r²SCAN+rVV10 predicts that Pca2₁ Hf<sub>0.5</sub>Zr<sub>0.5</sub>O<sub>2</sub> with 6.25% Ce on the cation sites ((111) film, ε<sub>xx</sub> = ε<sub>yy</sub> = +2%, single SQS cell (Hf<sub>15</sub>Zr<sub>15</sub>Ce<sub>2</sub>O<sub>64</sub>)) has an average volume per cation of 34.80 Å³, an average polar anion displacement relative to the fluorite structure of 0.260 Å and an in-plane film stress, averaged over the two in-plane directions (tensile > 0) of 6.8 GPa. r²SCAN+rVV10 predicts that wurtzite GaN alloyed with Sc at 50% of cation sites, with Sc filling contiguous (0001) planes in turn (Ga<sub>24</sub>Sc<sub>24</sub>N<sub>48</sub> periodic cell, no epitaxial constraint, relaxed lattice) has an average volume per cation of 25.59 Å³, a c/a lattice parameter ratio of 1.591 and a mean u parameter of 0.3834. r²SCAN+rVV10 predicts that Mg:HfO<sub>2</sub> in the antipolar Pbca phase, 3.12 cation% Mg, with compensating V_O on 1.56% of O sites (lattice-matched to the polar phase's (001) plane under 0% biaxial strain, own minimum-energy orientation, cation disorder from a single Hf<sub>31</sub>MgO<sub>63</sub> SQS) has an average volume per cation of 33.05 Å³ and an in-plane film stress, averaged over the two in-plane directions (tensile > 0) of 1.7 GPa. r²SCAN+rVV10 gives Mg and Hf co-doped wurtzite Al<sub>0.67</sub>Sc<sub>0.33</sub>N (8.33% and 8.33% of cation sites, respectively) (zero pressure, one Al<sub>24</sub>Sc<sub>16</sub>Hf<sub>4</sub>Mg<sub>4</sub>N<sub>48</sub> SQS) an average volume per cation of 23.96 Å³, a c/a lattice parameter ratio of 1.466 and a mean u parameter of 0.4092. r²SCAN+rVV10 predicts that Pca2₁ HfO<sub>2</sub> with 3.12% C on the cation sites (zero stress, single Hf<sub>31</sub>CO<sub>64</sub> SQS cell, homogeneous polarization switching with polar and spacer layers interchanged) has a volume per cation site (TS) of 35.21 Å³ and a calculated band gap (at the transition state) of 4.69 eV. r²SCAN+rVV10 gives orthorhombic Pbcn HfO<sub>2</sub> (coherent with the (011) plane of the polar phase at +1% biaxial strain, in its own most stable orientation) an average volume per cation of 35.66 Å³ and an in-plane film stress, averaged over the two in-plane directions (tensile > 0) of -5.3 GPa. r²SCAN+rVV10 gives Pca2₁ HfO<sub>2</sub> with 12.5% Er on cation sites, compensated by vacancies on 3.12% of O sites (zero stress, single Hf<sub>28</sub>Er<sub>4</sub>O<sub>62</sub> SQS cell, homogeneous polarization switching with polar and spacer layers interchanged) (remark: 4f levels left out) a volume per cation site (TS) of 33.79 Å³ and a calculated band gap (at the transition state) of 4.43 eV. r²SCAN+rVV10 predicts that layered hexagonal Al<sub>0.75</sub>Sc<sub>0.25</sub>N (layers constrained to be planar) doped with 18.8% Be on the cation sublattice and charge-compensated by 6.25% vacancies on the N sublattice (zero pressure, one Al<sub>27</sub>Sc<sub>12</sub>Be<sub>9</sub>N<sub>45</sub> SQS) has an average volume per cation of 20.75 Å³ and a c/a lattice parameter ratio of 1.258. r²SCAN+rVV10 predicts that polar orthorhombic (space group No. 29, Pca2_1) HfO<sub>2</sub> containing W on 6.25% of cation sites and compensating cation-site vacancies on 3.12% of cation sites (zero external stress, single Hf<sub>29</sub>W<sub>2</sub>O<sub>64</sub> SQS cell, concerted ferroelectric switching by O migration across the cation layers via Pbcm) has a volume per cation site (TS) of 32.23 Å³ and a calculated band gap (at the transition state) of 2.71 eV. r²SCAN+rVV10 gives Pca2₁ Hf<sub>0.5</sub>Zr<sub>0.5</sub>O<sub>2</sub> with 18.8% Y on cation sites, compensated by vacancies on 4.69% of O sites (zero pressure, one Hf<sub>13</sub>Zr<sub>13</sub>Y<sub>6</sub>O<sub>61</sub> SQS) (remark: the polar phase is strongly distorted; a more distorted form of the stress-free polar phase is lower) an average volume per cation of 34.41 Å³ and an average polar anion displacement relative to the fluorite structure of 0.205 Å. r²SCAN+rVV10 predicts that monoclinic (P21/c) HfO2 with La on 6.25% of the cation sites and Ta on 6.25% of the cation sites (clamped to the polar phase's (001) plane at 0% biaxial strain, in its own lowest orientation, one quasi-random Hf28La2Ta2O64 cell) has an average volume per cation of 34.62 Å³ and an in-plane film stress, averaged over the two in-plane directions (tensile > 0) of -0.9 GPa. r²SCAN+rVV10 gives wurtzite AlN alloyed with Y at 16.7% of the cation sites (zero pressure, one Al<sub>40</sub>Y<sub>8</sub>N<sub>48</sub> SQS) an average volume per cation of 22.84 Å³, a c/a lattice parameter ratio of 1.574 and a mean u parameter of 0.3867. r²SCAN+rVV10 predicts that polar orthorhombic (space group No. 29) HfO<sub>2</sub> with Y on 6.25% of cation sites, compensating V_O on 1.56% and uncompensated V_O on 1.56% of O sites (zero stress, single Hf<sub>30</sub>Y<sub>2</sub>O<sub>62</sub> SQS cell, homogeneous polarization switching with polar and spacer layers interchanged) has a volume per cation site (TS) of 33.30 Å³ and a calculated band gap (at the transition state) of 1.53 eV. r²SCAN+rVV10 gives Pca2₁ ZrO<sub>2</sub> with 12.5% Al on cation sites and 6.25% F on anion sites (zero pressure, one Zr<sub>28</sub>Al<sub>4</sub>O<sub>60</sub>F<sub>4</sub> SQS) (remark: the polar phase is strongly distorted; a more distorted form of the stress-free polar phase is lower) an average volume per cation of 33.76 Å³ and an average polar anion displacement relative to the fluorite structure of 0.153 Å. r²SCAN+rVV10 gives wurtzite Al<sub>0.83</sub>Sc<sub>0.17</sub>N alloyed with Gd at 16.7% of the cation sites (fully relaxed, one Al<sub>32</sub>Sc<sub>8</sub>Gd<sub>8</sub>N<sub>48</sub> SQS, lowest unconstrained polarization switching pathway found for 48 f.u.) (remark: 4f levels left out) a volume per cation site (TS) of 24.55 Å³, a c/a ratio at the transition state of 1.548 and a calculated band gap (at the transition state) of 3.14 eV. r²SCAN+rVV10 predicts that antipolar orthorhombic Pbca Hf<sub>0.75</sub>Zr<sub>0.25</sub>O<sub>2</sub> with 1.56% uncompensated O vacancies on the O sites (zero pressure, one Hf<sub>24</sub>Zr<sub>8</sub>O<sub>63</sub> SQS) has an average volume per cation of 33.01 Å³.